## a free-standing (11-20) film of 10 cation layers cut from wurtzite (P63mc) ZnO, with 1 × (3 O replaced by 2 N) on each face per 29 Å² cell
one-shot HSE06 on r2SCAN+rVV10 orbitals and geometries results
remark: not checked against measurements
specific surface energy (mean of both faces, relative to the crystal and free NH3 and H2O at 0 K): 3.53 J m-2
energy relative to the bulk wurtzite (P63mc) phase and free NH3 and H2O at 0 K: 641.5 meV per cation
total energy change from the clean film per replacement of 3 O by 2 N, with NH3 uptake and H2O release (exothermic if negative): 4.527 eV
change in ionization potential relative to the bare film (from the bulk VBM, averaged over both surfaces): -0.80 eV

## the gas-phase reaction TeH(vinyl) → Te + C2H4
transition-state theory on CCSD(T)//PBE0-D3(BJ) results
remark: not checked against measurements; the products need a change of spin
log10 k∞ (s⁻¹) at 200 °C: -1.8
log10 k∞ (s⁻¹) at 300 °C: 0.7
log10 k∞ (s⁻¹) at 400 °C: 2.5

## NiAl (Pm-3m), under [110] uniaxial tensile stress
r²SCAN results
remark: past the first instability in r2SCAN
transverse strain ε_[001] under an applied tensile strain of 10%: -4.9 %
transverse strain ε_[001] under an applied tensile strain of 12.5%: -5.6 %
transverse strain ε_[001] under an applied tensile strain of 15%: -6.3 %
transverse strain ε_[001] under an applied tensile strain of 17.5%: -6.8 %
transverse strain ε_[001] under an applied tensile strain of 20%: -7.1 %
transverse strain ε_[001] under an applied tensile strain of 22.5%: -7.5 %

## hydrolysis of the Si-H bond of SiH(GeH3)F-H (SiGe cluster model) in water, extra explicit H2O: 3, medium: pure water, mechanism: associative
DLPNO-CCSD(T)/CBS//B3LYP-D4 plus ωB97M-V/SMD solvation results
remark: this method missed its lab check
reactant-complex free energy at 25 °C, referenced to the free reactants: 24.3 kJ/mol
Gibbs activation energy ΔG‡ of TS1 measured from the separate reactants (2 H transfers with formation of the Si-O bond, 25 °C): 82.3 kJ/mol
Gibbs free energy of the intermediate (adduct) relative to the separated reactants at 25 °C: 80.5 kJ/mol
relative Gibbs energy of TS2 (Si-H cleavage and H transfer, 25 °C, separated reactants = 0): 86.8 kJ/mol
ΔG(separated reactants → product complex) at 25 °C: -61.1 kJ/mol

## AlP (F-43m), Sb_P at the ISF on the (111) plane, in the q = 0 charge state
r2SCAN (VASP) results
remark: not checked against measurements; no larger than its uncertainty
change in the fault energy per 1% of sites (of the P sites, estimated for a dilute random solution): -0.1 mJ/m²

## reaction Ru(CO)4(N2)(g) + e⁻ → Ru(CO)4⁻(g) + N2⁺(g) + e⁻
r2SCAN-D4//ωB97X-D3(BJ) results
remark: not checked against measurements
0 K thermochemical limit for the reaction: 13.87 eV

## Na–Kr pair (neutral atoms, isolated), lowest state found, referenced to the free atoms
scalar-relativistic PBE0 results
remark: not checked against measurements
pair potential V(r) at r = 1.8 Å: 4.935 eV
pair potential V(r) at r = 2 Å: 2.439 eV
pair potential V(r) at r = 2.2 Å: 1.232 eV
pair potential V(r) at r = 2.4 Å: 0.648 eV
pair potential V(r) at r = 2.6 Å: 0.362 eV
pair potential V(r) at r = 2.8 Å: 0.214 eV

## [AuCl2(H2O)2]+ + Cl- = [AuCl3(H2O)] + H2O (aqueous)
ωB97M-V/C-PCM//B3LYP-D4 with no outer waters results
remark: the same calculation in ωB97M-V/SMD missed its lab check
decadic logarithm of the complexation constant at 25 °C: 19.2

## gaseous Zn2(S2CNEt2)4 in the saturated vapor over solid Zn2(S2CNEt2)4, molecular crystal, space group P21/c, Z = 2 in the primitive cell
rev-vdW-DF2 results
remark: this method missed its lab check on differences between like compounds; melting and decomposition are ignored; this method overstates metal-organics' vapor pressures, on average over tenfold; this functional's sublimation energies depend on the pseudopotentials
mole fraction at the temperature giving a vapor pressure of 1 Torr: 2.1e-06

## L12 Al3Sc(111)/L12 Al3Sc(111) interface with 11.5 × 10¹⁴ Cl atoms/cm², stacking from bottom to top, close-packed rows parallel, leads aligned
PBEsol results
remark: the same calculation in r2SCAN missed its lab check; an idealized interface; the parted faces rebuild; a lower structure may exist
work of separation W_sep at the weakest plane: 0.15 J m-2

## amorphous In-Ga-Zn oxide (In:Ga:Zn = 2:3:1), O atom (bonded to 1 In, 2 Ga and 1 Zn at 1.90 to 2.50 Å), defect-free, quenched sample 1
r2SCAN with semicore states results
remark: such values missed their lab check; a learned potential made the glass
electric quadrupole coupling constant C_Q of the O-17 nucleus: 3.32 MHz

## Pd8In2Se (P4/mmm), r2SCAN lattice parameters and atomic positions
LAK + Boltzmann transport with a constant mean free path results
remark: the same calculation in r2SCAN missed its lab check
1/(e·abs(mean R_H)) at 295 K: 2.14 ×10²² cm⁻³
Hall mobility per nm of mean free path at 295 K: 1.18 cm²/Vs

## gaseous InH3(AsH3)⁺, doublet, in loosely held pieces, cation of: (arsine)trihydridoindium
ωB97X-D3(BJ) results
E_ZPE: 1.156 eV
ω_min (harmonic): 47 cm-1
highest vibrational frequency in the harmonic approximation: 4282 cm-1

## diamond cubic Si, Au interstitial, charge +1, atom: Au with 6 Si at 2.45 to 2.46 Å, part of the defect
r2SCAN ΔSCF results
remark: such values missed their lab check, which had only other elements; the reference defect: the ground state's spin is unsure; one k-point can split like atoms by about 0.3 eV; the frozen core may make Au's shifts too large; less sure, as charge may have moved towards the hole
Au 4f XPS chemical shift vs. Au on the Si site (q = -1): 1.54 eV
final-state contribution to the Au 4f core-level shift relative to Au on the Si site in charge state -1: 0.30 eV

## bond scission in a free IrF3(OH) molecule to form IrF3 and OH
PBE0-D3(BJ)//ωB97X-D3(BJ) results
remark: not checked against measurements
BDE at 0 K: 3.27 eV

## one In atom on free-standing monolayer 1H-MoSe2 with one Se vacancy in the upper face, where it lands from above
r2SCAN+rVV10 results
Bader charge of In: 0.46 e
Hirshfeld spin population of In, N↑ − N↓: 0.03 μ_B
total spin moment M_tot: 1 μ_B
shortest In-Mo distance: 3.34 angstrom